{"compound": "Ge1 Si2 Sn3", "space_group": "Cm, no. 8", "system": "neutral tin vacancy defect (site 3 of 6), supercell size: 36 atoms", "method": "HSE06 hybrid DFT", "theoretical highest occupied to lowest unoccupied eigenvalue gap [eV]": 0.000}
{"compound": "Ga1 Pb1 Sr1 Zn2", "space_group": "Fmm2, no. 42", "method": "r2SCAN meta-GGA", "electronic density of states near the Fermi level (within about 0.4 eV) [states/eV per atom]": 0.250}